* Ga2In4BeF8 (I-4m2): derived from HSE06 and from an estimate of the branch point (r²SCAN+rVV10) shifted BPE referenced to the top of the valence band -0.09 eV
* CdBa2SiF2 (P63/mmc): derived from HSE06 and from an estimate of the branch point (r²SCAN+rVV10) shifted BPE referenced to the top of the valence band -1.210 eV